[DFT-PBEsol] YLu2F9 (P-3m1): static dielectric constant = 10.4
[DFT-PBE] AlRuLa2O6 (R-3): magnetic moment = 0.10 μB per atom
[optB88-vdW] Sn3C2Ge (P63mc), -2.25% biaxial strain in the (0001) plane: density of states within about 0.4 eV of the Fermi level = 0.241 states/eV per atom
[DFT-PBEsol] In2Cu3ScO6 (C2/m), under uniaxial strain of +1% in the [010] direction: lattice constant a = 11.61 Å, lattice constant b = 3.307 Å, lattice constant c = 9.471 Å, density = 5.787 g/cm³, mean distance to the nearest neighbour = 1.906 Å, shortest distance from O to its first shell of neighbours = 1.817 Å
[DFT-PBEsol] Bi2SrTe4, freestanding sheet: mean distance to the nearest neighbour = 3.138 Å, height between the outermost atoms = 11.39 Å, lattice constant a = 4.431 Å, mean distance from the Sr site to its 6 nearest neighbours = 3.264 Å
[GW (G0W0@PBE)] B1 lead monotelluride: calculated band gap = 0.96 eV; vs experiment: band gap 0.31 eV (cubic, 298 K)
[rVV10] ZrMo3Te8 (Pm), at 1 GPa: calculated band gap = 0.00 eV
[SevenNet-l3i5 (machine-learned potential)] Ni3PdSi4 (Pmc21): volume = 13.0 Å³ per atom
[DFT-PBE] CoMoSi (F-43m), lattice parameters set to HfCoSi values (remark: doubtful): spin polarisation near the Fermi level = 63.75 %
[optB86b-vdW] L12 FePt3 (remark: not the ground state): elastic Debye temperature = 292.3 K
[GFN1-xTB (tight binding)] Ga5InP6 (P3m1): elastic constant C44 = 32.35 GPa, Poisson's ratio (Hill average) = 0.288, Vickers hardness (empirical estimate) = 5.295 GPa, longitudinal speed of sound in a polycrystal = 5.479 km/s, transverse speed of sound in a polycrystal = 2.990 km/s, elastic Debye temperature = 349.6 K
[DFT-PBE] Ni2Co3Si10 (Immm), under uniaxial strain of +1.2% in the [100] direction: lattice constant a = 3.839 Å, lattice constant b = 5.344 Å, lattice constant c = 19.04 Å, density = 4.889 g/cm³, mean distance to the nearest neighbour = 2.305 Å, shortest distance from Ni to its first shell of neighbours = 2.336 Å
[SevenNet-l3i5 (machine-learned potential)] LaNdO3 (P3m1) (remark: without LO-TO splitting): highest zone-center phonon = 442 cm⁻¹
[DFT-PBE] WMo2Si6 (C222), -1.5% biaxial strain in the (001) plane: volume = 13.3 Å³ per atom
[SCAN] Ba2CoMoO6 (Fm-3m), at 5 GPa: calculated band gap = 0.00 eV
[DFT (LDA)] Si2CO6 (C2), at 4 GPa: lattice constant a = 7.358 Å, lattice constant b = 4.718 Å, lattice constant c = 4.989 Å, density = 3.149 g/cm³, mean distance to the nearest neighbour = 1.474 Å, shortest distance from C to its first shell of neighbours = 1.373 Å
[DFT-r2SCAN] alpha-trigermanium tetranitride, (0001) biaxial strain, ε = +1%: volume = 12.6 Å³ per atom
[PBE+U] Mn6Cr2KO16 (P-1): largest spin moment on one atom = 3.230 μB
[DFT (LDA)] PbMgSeTe (P3m1), at 3 GPa: volume = 30.8 Å³ per atom
[DFT-PBE] ordered Si0.5Ge2.5N4 (I-4), (001) biaxial strain, ε = +0.75% (remark: doubtful): hole mass (harmonic mean over directions) = 1.475 m_e
[GW (G0W0@PBE)] lithium metathioborate (LiBS2) (P3m1), under uniaxial strain of -2% in the [0001] direction (remark: doubtful: the k-points may have missed a band edge, or a crossing of bands): calculated band gap = 1.97 eV
[DFT-r2SCAN] Hf2WNbO8 (Immm), lattice parameters set to NbWTi2O8 values: calculated band gap = 0.00 eV
[DFT-PBEsol] B20 RuGe (P213), +0.75% biaxial strain in the (001) plane: volume = 14.2 Å³ per atom
[DFT (LDA)] CuCoNb6 (Pm-3), under uniaxial strain of +1.6% in the [001] direction: density of states within about 0.2 eV of the Fermi level = 0.947 states/eV per atom, energy relative to the unstrained cell = 3.858 meV/atom